We ran DFT-PBEsol on monoclinic ScLuO3 (P21/m) and found that its formation energy is -3.66 eV/atom.
When monoclinic Pt3NiGe2Si2 (Pm) is calculated with DFT-PBE (remark: doubtful: it includes the strain energy of another functional's geometry), the formation energy is -0.50 eV/atom.
We ran PET-OMAD-S (machine-learned potential) on tetragonal TaPtSi2 (P4/mmm) and found that its formation energy is -0.51 eV/atom.
When TaN (hexagonal) is measured, the formation enthalpy is -251 kJ/mol, or -1.3 eV/atom (298 K). When hexagonal tantalum mononitride (TaN) (P63/mmc) is calculated with DFT-PBEsol, the formation energy is -1.15 eV/atom.